{"formula": "product complex of the gas-phase ligand exchange Co(tmeda)Cl2 + Al(C2H5)3 → Co(tmeda)(C2H5)Cl + Al(C2H5)2Cl", "case": "quartet; tmeda: tetramethylethylenediamine", "xc": "PBE0-D3(BJ)//ωB97X-D3(BJ)", "remark": "not checked against measurements", "relative enthalpy at 298 K (vs. separated reactants) [kJ mol⁻¹]": -95.3}
{"formula": "La- and V-codoped o-HfO₂ (Pca2₁), La at 6.25% and V at 6.25% of the cation sublattice", "case": "0 GPa, Hf₂₈La₂V₂O₆₄ quasirandom supercell, single configuration", "xc": "DFT (PBEsol)", "remark": "linear only in small fields", "mean static relative permittivity at constant strain": 29.0, "ε_a at fixed strain (static, long axis)": 26.4, "static dielectric tensor component ε_22 at constant strain": 29.4, "static dielectric tensor component ε_33 at fixed strain, with 3 along the polar axis c": 31.3}
{"formula": "diamond cubic Si", "sg": "Fd-3m", "case": "Cl on Si's site, charge 0, spin 1/2, about C1 symmetry, nucleus: Si with 3 Si at 2.30 to 2.31 Å, 4.35 Å from the atom with the most spin", "xc": "r2SCAN on HSE06 geometries", "remark": "may be spin-contaminated", "Voronoi spin population of the atom [electrons]": 0.433}
{"formula": "substitutional Pd at the Co site 0.7 Å below the Si-terminated CoSi₂(111) surface", "xc": "r2SCAN+rVV10 on rescaled rev-vdW-DF2 geometries", "remark": "the same calculation in rev-vdW-DF2 missed its lab check on pure metals; the thin clean slab is slightly more stable with its upper planes slid", "reaction energy for substituting Pd for Co, consuming solid Pd and forming ferromagnetic solid Co [eV]": -0.10, "impurity segregation energy, E(this site) − E(same site type 3.8 Å deep) [eV]": -0.62}
{"formula": "rutile TiO₂", "case": "substitutional Pd on the Ti site (Pd_{Ti}), charge -1, spin 1/2, about D2h symmetry, nucleus: Pd with 6 O at 2.02 to 2.11 Å, part of the defect and with the most spin", "xc": "DD-PBE0 on HSE06 geometries", "Voronoi spin population of the atom [electrons]": 0.585}
{"formula": "amorphous indium gallium zinc oxide with an atomic ratio of In:Ga:Zn = 3:1:1", "case": "O atom (bonded to 2 In and 2 Zn at 1.96 to 2.21 Å), non-defective cell, melt-quench realization 5", "xc": "LAK on r2SCAN geometries", "remark": "such values missed their lab check; a learned potential made the glass", "nuclear quadrupole coupling constant C_Q of ¹⁷O [MHz]": 1.74}
{"formula": "bare Ge(100), with buckled dimers (p(2×2))", "case": "F atom (bonded to Ge of the surface; one of 2 alike) of the adsorbed product of the step WF5* → WF4* + F* (earlier: WF6 dissociates at its bond to F), coverage 0.78 per nm²", "xc": "r2SCAN on r2SCAN+rVV10 geometries", "remark": "the product may have lower forms", "Bader charge on F in the ground state [e]": -0.71, "max–min spread in initial-state F 1s chemical shifts among like atoms [eV]": 0.15}
{"formula": "β-Si3N4(10-10) with 4.5 NH2 and 4.5 NH per nm²", "case": "surface N atom (bonded to 2 H and Si, and to Si of the adsorbate; donating an H bond to N; level with the adsorbate-free surface's top heavy atom; one of 2 alike) beside intact adsorbed SiCl4, coverage 0.76 per nm²", "xc": "r2SCAN ΔSCF on r2SCAN+rVV10 geometries", "remark": "its lab check passed, but had no case like this", "BE(N 1s) relative to E_vac of the surface prior to adsorption (single-line experimental calibration) [eV]": 403.35, "N 1s binding energy shift relative to the substrate peak [eV]": 2.00, "initial-state contribution to the N 1s core-level shift relative to the substrate peak [eV]": 1.39, "final-state contribution to the N 1s core-level shift relative to the substrate peak [eV]": 0.61}
{"formula": "beta-Ga2O3", "sg": "C2/m", "case": "F on O's site next to Ti on Ga's site, charge +1, spin 1/2, on the O site with 3 Ga at a mean 1.91 Å and the Ga site with 6 O at a mean 2.00 Å, about C1 symmetry, nucleus: Ga with 5 O at 1.91 to 2.00 Å, 3.25 Å from the atom with the most spin", "xc": "r2SCAN on HSE06 geometries", "⁶⁹Ga quadrupolar coupling constant C_Q [MHz]": 28.5, "Voronoi spin population of the atom [electrons]": 0.004}
{"formula": "SiH₃CH₃* → SiH₂CH₃* + H* on the Si-terminated TaSi₂(101̄2) surface with 7.9 CH₃O/nm² preadsorbed", "case": "slab area 1.53 × 10⁻¹⁴ cm² per cell", "xc": "harmonic transition-state theory on RPBE//rev-vdW-DF2", "remark": "the surface itself rearranges; the layer rearranges into a lower form than its reference; an adsorbed state may be short-lived; it may split as it lands; the layer has a lower arrangement that the search missed; counts from the reactant's rearranged layer; the top may be too high, as its layer is in a higher form than the reactant's; the search may have missed a lower arrangement of the layer; may include a further rebuilding of the surface; the barrier may be far too high, as the top wasn't joined to the reactant; no saddle, as the path falls straight to the products; the reactant is unbound in this method, so this means little", "log10 k_f(200 °C) in s⁻¹": -6.0, "log10 k_f(300 °C) in s⁻¹": -3.3, "log10 k_f(400 °C) in s⁻¹": -1.3}
{"formula": "amorphous In-Ga-Zn oxide (In:Ga:Zn = 4:1:1)", "case": "In atom (bonded to 5 O; 3.30 Å from the defect) at interstitial H (charge -1; as H on metal; nearest metals Zn at 1.7 Å, In at 1.8 Å, Ga at 2.8 Å, In at 3.3 Å and In at 3.4 Å)", "xc": "HSE06 on r2SCAN geometries", "remark": "such values missed their lab check, which had only other elements; a learned potential made the glass; usually not the lowest form at this charge; the sign means little, as η is near 1", "¹¹⁵In quadrupolar coupling constant C_Q [MHz]": 123}
{"formula": "bare Rh(111) slab", "case": "Cl atom (in Cl3Si; bonded to Si) of the adsorbed product of the step SiCl4 → SiCl3* + Cl*, coverage 1.01 × 10¹⁴ cm⁻²", "xc": "r2SCAN on r2SCAN+rVV10 geometries", "remark": "the product may have lower forms", "Bader charge on Cl in the ground state [e]": -0.73, "atoms-in-molecules (AIM) charge on Cl with the core vacancy present and its charge counted [e]": -0.04, "Bader electrons gained by the adsorbate upon core-hole creation (overestimates the charge transfer)": 0.78}
{"formula": "ordered In₀.₂₅Al₀.₇₅As", "sg": "P4̄3m", "case": "substitutional P on the In site (P_{In}), alloy with ordered site occupancies", "xc": "r2SCAN with HSE06 band edges", "maximum stable charge state [e]": 2, "lowest charge state that is stable [e]": -1}
{"formula": "transformation of TiF₃(OSi(OH)₃) into Si(OH)₄ and TiF₃Cl by reaction with HCl under aqueous conditions", "case": "purely implicit solvation in pure water, undissociated molecules at 1 M", "xc": "ωB97M-V/C-PCM//B3LYP-D4", "remark": "checked against only a few measurements", "Δ_rG(25 °C) [kJ mol⁻¹]": 6.1}
{"formula": "the reaction HMe-amd* → Me-amd* + H* on Al/Ru-terminated RuAl(110)", "case": "HMe-amd: N,N'-dimethylacetamidine, Me-amd: N,N'-dimethylacetamidinate", "xc": "r2SCAN+rVV10//rev-vdW-DF2", "remark": "not checked against measurements; the slab's lower magnetic state isn't used", "ΔE_rxn (species adsorbed separately) [eV]": -0.35}
{"formula": "clean copper (111) surface", "case": "reaction F* + SiF3* → SiF4 (ligand's removal by a reducing agent's fragment; following SiF4 → SiF3* + F*; the grafted Si is bonded to two Cu of the surface), slab model with a 0.88 nm² lateral cell", "xc": "r2SCAN+rVV10", "ZPE correction to the barrier [eV]": -0.01, "zero-point energy correction to the reaction energy to the separated products [eV]": 0.04}